First-principles data

compound  space group  case  functional  remark  result
tetragonal perovskite barium titanium oxide  -  +0.75% biaxial strain parallel to (100)  DFT (PBEsol)  -  energy relative to the unstrained cell 1.031 meV/atom; mean in-plane stress, positive in tension 1.704 GPa
ordered BiScSe$_{1.5}$Te$_{1.5}$  Cm, #8  -  r²SCAN+D3(BJ)  -  volume 30.1 Å³/atom
Tl$_{2}$SbCl  P$\bar{6}$m2, #187  -  DFT (LDA)  -  volume 27.5 Å³/atom
Zr2NSe  R-3m  -  SevenNet-0 (machine-learned potential)  -  elastic constant C44 61.53 GPa; Poisson's ratio (Hill average) 0.324; longitudinal speed of sound in a polycrystal 5.820 km/s; transverse speed of sound in a polycrystal 2.970 km/s; elastic Debye temperature 390.9 K
Al$_{3}$As$_{2}$Sb  Imm2, #44  -  DFT (PBEsol)  doubtful  static dielectric constant 12.4
Li$_{4}$PH  I4$_{1}$/a, #88  -  DFT (PBEsol)  -  lowest optical phonon at the zone centre (negative if imaginary) 99.11 cm⁻¹; mean electronic relative permittivity 6.704; long-wavelength refractive index (mean over directions) 2.589
ordered In$_{0.5}$Ga$_{0.5}$O  P4mm, #99  -  rev-vdW-DF2  -  volume 16.3 Å³/atom
ScInN2  R-3m  -4.5% uniaxial strain along [0001], other dimensions held  DFT (PBEsol)  -  lowest optical phonon at the zone centre (negative if imaginary) 160.0 cm⁻¹; mean electronic relative permittivity 8.926